{"compound": "monoclinic GeAs2Te2", "space_group": "C2/m", "method": "r2SCAN+rVV10", "E_form [eV/atom]": 0.03}
{"compound": "Zr8Ti2Sb7", "space_group": "P312", "method": "r²SCAN", "E_form [eV/atom]": -0.77}
{"compound": "tetragonal Nb4RuSb4", "space_group": "I4/m", "method": "GGA-PBEsol", "E_form [eV/atom]": -0.25}
{"compound": "orthorhombic AlB3O6 (aluminium metaborate)", "space_group": "Iba2", "method": "r2SCAN+rVV10", "E_form [eV/atom]": -2.59}
{"compound": "orthorhombic NaBiO3 (sodium metabismuthate)", "space_group": "Pnma", "method": "r²SCAN", "E_form [eV/atom]": -1.24}
{"compound": "TeO2", "space_group": "Pmc21", "method": "r2SCAN+rVV10", "E_form [eV/atom]": -1.08, "measured": "TeO2 (P41212): formation enthalpy -321 kJ/mol (298 K)"}
{"compound": "cubic Be4O(SO4)3", "space_group": "F-43c", "method": "r2SCAN+rVV10", "E_form [eV/atom]": -2.07}
{"compound": "rhombohedral BaBi2MgO6", "space_group": "R3", "method": "HSE", "E_form [eV/atom]": -1.71}
{"compound": "BaBi2Nb2O9", "space_group": "I4/mmm", "method": "r²SCAN", "E_form [eV/atom]": -2.45}
{"compound": "PbBi2Po2Te2", "space_group": "R-3m", "method": "optB86b-vdW", "E_form [eV/atom]": -0.21}
{"compound": "(C4H5O2N3)(NH3)", "space_group": "P1", "method": "r2SCAN+D4", "E_form [eV/atom]": -0.41}
{"compound": "monoclinic AgPb2Br5", "space_group": "C2/c", "method": "r2SCAN+rVV10", "E_form [eV/atom]": -0.90}
{"compound": "orthorhombic Y4Ni2C5", "space_group": "Pmm2", "method": "r²SCAN", "E_form [eV/atom]": -0.47}
{"compound": "tetragonal CsHgCl3", "space_group": "I4/mcm", "method": "r2SCAN+rVV10", "E_form [eV/atom]": -1.50}
{"compound": "B2 TmCd", "method": "r²SCAN", "E_form [eV/atom]": -0.38}
{"compound": "rhombohedral Li2YReO6", "space_group": "R3", "method": "r²SCAN", "E_form [eV/atom]": -2.45}